{"formula": "corundum (Al2O3)", "case": "aluminum-site vanadium, charge -1, spin 3/2, about C3 symmetry, nucleus: V with 6 O at 2.03 to 2.08 Å, part of the defect and with the most spin", "xc": "DD-PBE0 on HSE06 geometries", "remark": "transition-metal guests' couplings missed their lab check; the orbital term is left out, and may be large", "Fermi contact contribution to the ⁵¹V hyperfine coupling [MHz]": -137, "axial anisotropy (A∥ − A_iso)/2 of the ⁵¹V hyperfine tensor [MHz]": 1.06}
{"formula": "anatase TiO2", "case": "titanium-site vanadium, charge -1, spin 1, about C2v symmetry, nucleus: V with 6 O at 1.93 to 2.07 Å, part of the defect and with the most spin", "xc": "DFT-HSE06", "remark": "transition-metal guests' couplings missed their lab check; the orbital term is left out, and may be large", "Fermi contact contribution to the ⁵¹V hyperfine coupling [MHz]": -134, "axial anisotropy (A∥ − A_iso)/2 of the ⁵¹V hyperfine tensor [MHz]": 53.5}